r2SCAN meta-GGA gives Cr at the (11-21)[1-100] symmetric tilt grain boundary in hcp Ru (substituting for Ru 0.7 Å from the boundary plane, one solute atom per 0.84 nm²) (remark: this method missed its lab check) a ΔE_seg (bulk Ru substitutional reference, negative = exothermic segregation) of -0.24 eV.